Calculated properties

We ran PBEsol+DMFT on a neutral Hf-on-In antisite in HfFeRhIn in F-43m (32-atom cell) and found that its largest long-lived d-shell local moment in the paramagnetic state is 0.425 Bohr magnetons and its largest unscreened (instantaneous) d-shell local moment is 1.766 Bohr magnetons. We ran PBEsol+DMFT on a (010) slab of silver chromium gallium fluoride (Ag2CrGaF8) in Cmmm (3.8 Å thick film) and found that its largest long-lived d-shell local moment in the paramagnetic state is 2.944 Bohr magnetons and its largest unscreened (instantaneous) d-shell local moment is 3.025 Bohr magnetons. We ran PBEsol+DMFT on a slab cut parallel to the (0001) plane of CoPd intermetallic (approx. thickness: 8 Å, orientation: {111} (parent cubic basis), substitution: Ru for outermost Pd) and found that its largest long-lived d-shell local moment in the paramagnetic state is 0.673 Bohr magnetons, its largest unscreened (instantaneous) d-shell local moment is 1.631 Bohr magnetons and its m*/m_band is 1.735. When the point defect Pt(i)× in lanthanum vanadium platinum silicide (La2VPt3Si4) in P-4m2 (30 atoms/cell) is calculated with PBEsol+DMFT, the largest long-lived d-shell local moment in the paramagnetic state is 1.665 Bohr magnetons and the largest unscreened (instantaneous) d-shell local moment is 2.448 Bohr magnetons. When the point defect Zn(Mn) in manganese iridium nitride (Mn2IrN) in P-6m2 (1 in every 18 substituted) is calculated with PBEsol+DMFT, the largest long-lived d-shell local moment in the paramagnetic state is 3.197 Bohr magnetons and the largest unscreened (instantaneous) d-shell local moment is 3.493 Bohr magnetons. We ran PBEsol+DMFT on B2 NiMn and found that its largest long-lived d-shell local moment in the paramagnetic state is 3.637 Bohr magnetons and its largest unscreened (instantaneous) d-shell local moment is 3.769 Bohr magnetons. When RuCo2Al in Fm-3m is calculated with PBEsol+DMFT, the largest long-lived d-shell local moment in the paramagnetic state is 1.000 Bohr magnetons, the largest unscreened (instantaneous) d-shell local moment is 1.612 Bohr magnetons and the m*/m_band is 2.859. We ran PBEsol+DMFT on the point defect Ga(Fe) in barium iron indium oxide (Ba3Fe2InO9) in P-3m1 (1 in every 4 substituted) and found that its largest long-lived d-shell local moment in the paramagnetic state is 3.057 Bohr magnetons and its largest unscreened (instantaneous) d-shell local moment is 3.301 Bohr magnetons.